DFT results

r2SCAN+rVV10 gives MoCl5 adsorbed on a full inhibitor layer of acetic acid (bound by AcOH + OH* → C2H3O2* + H2O; 0.7 per nm²) on methylated a-SiO₂ representing SiOCH, with surface densities of 2.8 nm⁻² for Si-CH₃ and 1.4 nm⁻² for OH (1.45 nm² periodic slab model) (remark: one patch of a glass that a learned potential made; the slab may have a lower form) a shortest adsorbate–surface Cl–O distance (Cl of the adsorbate, O of the surface) of 3.00 angstrom, a Mo height of the precursor above the pristine layer's top heavy atom of 1.1 angstrom and a net QTAIM (Bader) charge of the adsorbed species of -0.01 e.